First-principles data

With HSE06, we obtain for CeNi in Pm-3m a volume of 19.2 Å³/atom. With PBEsol, we obtain for Bi12HfO20 in No. 197 a volume of 16.0 Å³/atom.